{"formula": "Cs4C29", "sg": "P2/m, no. 10", "xc": "DFT-PBEsol", "V/N [Å³ per atom]": 13.8}
{"formula": "ordered GaI0.5Br2Cl1.5", "sg": "P2, no. 3", "xc": "rev-vdW-DF2", "mass per unit volume [g/cc]": 3.27, "decomposition energy (negative if stable) [meV/atom]": 59}
{"formula": "SrNiSb", "sg": "P-6m2", "case": "wavelength: 633, thickness: 10", "xc": "DFT-r2SCAN", "CIELAB chroma C*ab": 27, "flat-surface solar absorptance [%]": 53, "visible light transmittance of a film 10 nm thick [%]": 52, "width of the energy window where the principal components of Re ε differ in sign [eV]": 0.35, "reflectance contrast between polarisations at 633 nm [points]": 12}
{"formula": "Ga2SnI4", "sg": "C2/m, no. 12", "xc": "r2SCAN+rVV10", "V/N [Å³ per atom]": 35.8}
{"formula": "MgRh6P4", "sg": "P-6m2", "xc": "DFT-PBE", "E_f [eV/atom]": -0.75}
{"formula": "NH4Li2Be2F7", "sg": "Pnma, no. 62", "xc": "DFT-HSE06", "calculated Eg [eV]": 9.78}
{"formula": "LaPd2Pt", "sg": "P4/mmm", "xc": "r2SCAN+rVV10", "mass per unit volume [g/cc]": 12.39, "decomposition energy (negative if stable) [meV/atom]": 31, "cohesive energy Ec [eV/atom]": 5.67, "DOS at the Fermi level [per eV per atom]": 0.27}
{"formula": "ZnMoO4·H2O", "sg": "P-1, no. 2", "xc": "DFT-r2SCAN", "magnetic moment [μ_B/atom]": 0.00}
{"formula": "InGa2AlSb4", "sg": "Pmn21", "xc": "r2SCAN+rVV10", "V/N [Å³ per atom]": 30.1}
{"formula": "AgSnCl3", "sg": "R3c, no. 161", "xc": "DD-r2SCANH with spin-orbit coupling", "calculated Eg [eV]": 4.94}
{"formula": "Li2CaIn", "sg": "Fm-3m, no. 225", "xc": "DFT-r2SCAN", "mass per unit volume [g/cc]": 3.17, "decomposition energy (negative if stable) [meV/atom]": -7, "cohesive energy Ec [eV/atom]": 2.26, "DOS at the Fermi level [per eV per atom]": 0.65}
{"formula": "SrPaPd2P2", "sg": "P-3m1, no. 164", "xc": "DFT-r2SCAN", "V/N [Å³ per atom]": 20.5}